Calculated properties

With r2SCAN+rVV10 shifted to the HSE06 gap, we obtain for Sr$_3$SnAt$_2$ in Immm, no. 71 a n (E ∥ a, λ = 589 nm) of 3.08, an index of refraction along b at a wavelength of 589 nm of 3.05 and a c-axis refractive index at 589 nm of 3.23.